Computed values

Rb₄H₄TeSSe₂ [Cm] was studied in r²SCAN (remark: without LO-TO splitting), where its top optical phonon equals 2643 cm-1.
TiWCAs [P-6m2] was studied in GGA-PBEsol, where its phonon-limited resistivity at 300 K equals 43.5 μΩ cm.
Ba₂HfS₄ [I4/mmm] ((001) biaxial strain, ε = -0.75%) was studied in GGA-PBEsol, where its lowest optical phonon at the zone centre (negative if imaginary) equals 34.25 cm⁻¹.
Within GFN1-xTB (tight binding), lead diselenide [Pa-3] (remark: without LO-TO splitting) is found to have a top optical phonon of 294 cm-1.
AlB₄N₄P [R3m] was studied in HSE, where its volume equals 7.8 Å³/atom.
NaTl₄Br₃I₂ [C2/m] was studied in optB86b-vdW, where its calculated band gap equals 2.45 eV.
TiW₅Sb₂ [P-4m2] was studied in GGA-PBEsol, where its density of states within about 0.2 eV of the Fermi level equals 0.528 states/eV per atom, its shear modulus (Hill average) equals 109.2 GPa, its Young's modulus (Hill average) equals 284.8 GPa, its elastic constant C11 equals 441.6 GPa, its elastic constant C12 equals 139.8 GPa and its elastic constant C13 equals 150.1 GPa.
Li₃Zn [P4/mmm] was studied in r²SCAN+SOC, where its volume equals 17.3 Å³/atom.
Ca₂LaInN [P4/mmm] was studied in GGA-PBEsol, where its density of states within about 0.2 eV of the Fermi level equals 0.968 states/eV per atom, its shear modulus (Hill average) equals 35.79 GPa, its Young's modulus (Hill average) equals 89.02 GPa, its elastic constant C11 equals 88.18 GPa, its elastic constant C12 equals 28.44 GPa and its elastic constant C13 equals 45.84 GPa.
TaAu [P4/nmm] (2:2 superlattice) was studied in SCAN, where its energy of formation equals -0.19 eV/atom.
AuCu₄ [I4/m] was studied in HSE, where its energy of formation equals -0.05 eV/atom.
NiAl₄ [R-3m] was studied in r²SCAN-L, where its density of states within about 0.2 eV of the Fermi level equals 0.378 states/eV per atom.